With HSE06 on r2SCAN geometries, we obtain for interstitial C at the 90° Shockley partial in Si in Fd-3m (Burgers vector 1/6⟨112⟩, line along ⟨110⟩, glide plane (111), core structure: glide set, with the double-period reconstruction, one defect per 15.4 Å of line) (remark: the same calculation in r2SCAN missed its lab check) a binding energy to the dislocation (positive if they attract, Fermi level 0.09 eV above the valence band) of 1.70 eV and a binding energy to the dislocation (positive if they attract, Fermi level 0.97 eV above the valence band) of 1.87 eV. With dielectric-dependent r2SCAN hybrid on r2SCAN geometries, we obtain for Ge-site Ga impurity at the 30-degree Shockley partial dislocation in Ge in Fd-3m, #227 (Burgers vector 1/6⟨112⟩, line along ⟨110⟩, glide plane (111), core structure: glide set, with its core atoms paired along the line, one defect per 16.1 Å of line) (remark: the same calculation in r2SCAN missed its lab check in Si; an electronic state is unsure) a binding energy to the dislocation (positive if they attract, charge -1) of 0.17 eV. Calculations on F_C at the Si-core 30° Shockley partial in the basal plane of SiC in P6_3mc, #186 (4H polytype, Burgers vector 1/3⟨1-100⟩, line along ⟨11-20⟩, glide plane (0001), core structure: glide set, with its core atoms paired along the line, one defect per 12.3 Å of line) with HSE06 on r2SCAN geometries (remark: the same calculation in r2SCAN missed its lab check in Si) yield a binding energy to the dislocation (positive if they attract, Fermi level 0.72 eV above the valence band) of 1.02 eV and a binding energy to the dislocation (positive if they attract, Fermi level 2.96 eV above the valence band) of 2.89 eV. With RPBE on PBEsol geometries, we obtain for interstitial ruthenium at the prism-plane ⟨a⟩-type edge dislocation in Ru in P6_3/mmc, #194 (b = 1/3⟨11-20⟩, ξ ∥ [0001], gliding on (1-100), periodic images of the defect 8.5 Å apart along the line) (remark: the same calculation in r2SCAN missed its lab check in other metals; may not be converged with the cell's size) a binding energy to the dislocation (positive if they attract) of 7.77 eV. Calculations on tantalum replacing rhodium at the pure edge (1/2)⟨110⟩ dislocation in Rh in Fm-3m, #225 (b = 1/2⟨110⟩, line direction ⟨112⟩, slip plane (111), defect spacing of 9.3 Å along the line) with r2SCAN on PBEsol geometries (remark: this method missed its lab check in other metals) yield a binding energy to the dislocation (positive if they attract) of 0.46 eV. With RPBE on PBEsol geometries, we obtain for Nb on W's site at the ⟨100⟩ edge dislocation in W in Im-3m (Burgers vector ⟨100⟩, line along ⟨011⟩, glide plane (011), one defect per 8.9 Å of line) (remark: the same calculation in r2SCAN missed its lab check) a binding energy to the dislocation (positive if they attract) of 0.48 eV. Calculations on F interstitial at the c-type screw TD in GaN in P6_3mc, #186 (Burgers vector b = [0001], ξ ∥ [0001], most stable core structure found, defect spacing of 10.4 Å along the dislocation line) with HSE06 on r2SCAN geometries (remark: the same calculation in r2SCAN missed its lab check in Si; the core shifts or is rebuilt, so it depends on the defects' spacing) yield a binding energy to the dislocation (positive if they attract, Fermi level 1.36 eV above the valence band) of 3.53 eV and a binding energy to the dislocation (positive if they attract, Fermi level 3.07 eV above the valence band) of 1.79 eV. Calculations on As-site S in the core of the 30° As-core Shockley partial in GaAs in F-43m, #216 (Burgers vector 1/6⟨112⟩, line along ⟨110⟩, glide plane (111), core structure: glide set, with its core atoms paired along the line, one defect per 16.0 Å of line) with HSE06 on r2SCAN geometries (remark: the same calculation in r2SCAN missed its lab check in Si; includes the potential of a charged line, which depends on the cell) yield a binding energy to the dislocation (positive if they attract, Fermi level 0.12 eV above the valence band) of 0.10 eV and a binding energy to the dislocation (positive if they attract, Fermi level 0.93 eV above the valence band) of 1.31 eV. Calculations on yttrium replacing nickel at the pure edge (1/2)⟨110⟩ dislocation in Ni in Fm-3m, #225 (b = 1/2⟨110⟩, line direction ⟨112⟩, slip plane (111), defect spacing of 8.7 Å along the line) with RPBE (remark: the same calculation in r2SCAN missed its lab check) yield a binding energy to the dislocation (positive if they attract) of 1.48 eV. With RPBE on PBEsol geometries, we obtain for magnesium replacing aluminum at the pure edge (1/2)⟨110⟩ dislocation in Al in Fm-3m, #225 (b = 1/2⟨110⟩, line direction ⟨112⟩, slip plane (111), defect spacing of 9.8 Å along the line) (remark: the same calculation in r2SCAN missed its lab check) a binding energy to the dislocation (positive if they attract) of 0.18 eV. Calculations on Sc on Co's site at the basal ⟨a⟩ edge dislocation in Co in P63/mmc (Burgers vector 1/3⟨11-20⟩, line along ⟨1-100⟩, glide plane (0001), one defect per 8.7 Å of line) with RPBE (remark: the same calculation in r2SCAN missed its lab check in other metals) yield a binding energy to the dislocation (positive if they attract) of 0.80 eV. With RPBE on PBEsol geometries, we obtain for substitutional Ni on the Mo site at the 1/2⟨111⟩ 71° mixed dislocation in Mo in Im-3m, #229 (b = 1/2⟨111⟩, line direction ⟨111⟩, slip plane (110), defect spacing of 8.1 Å along the line) (remark: the same calculation in r2SCAN missed its lab check in other metals) a binding energy to the dislocation (positive if they attract) of 1.23 eV.